## amorphous InGaZnO4 generated with a cooling rate of 270 K/ps, O atom (bonded to 2 In and 1 Zn; 3.89 Å from the defect) at interstitial H (charge +1; as a hydroxyl; nearest metals Zn at 2.2 Å, Ga at 2.4 Å, Zn at 2.6 Å, Zn at 2.7 Å and In at 2.7 Å)
HSE06 on r²SCAN geometries results
remark: such values missed their lab check; a learned potential made the glass
quadrupole coupling C_Q of ¹⁷O: 4.93 MHz